DFT results

We ran r²SCAN on the (010) surface of Li3AuS2 [Ibam] (ending in Li over S) and found that its displacement of surface lithium atoms away from the middle of the slab is -0.40 Å.
When the (001) surface of PaP2 [P4/nmm] (ending in P over Pa) is calculated with r²SCAN, the displacement of surface phosphorus atoms away from the middle of the slab is 0.07 Å.
When a (120)-oriented surface of KVO3 (potassium vanadium trioxide) [#57] (outermost layer O, subsurface O and O) is calculated with r²SCAN, the displacement of surface oxygen atoms away from the middle of the slab is -0.16 Å.
We ran r²SCAN on the (100) surface of Y5Si4 [Pnma] (ending in Si over 2 Y) and found that its displacement of surface silicon atoms away from the middle of the slab is -0.11 Å.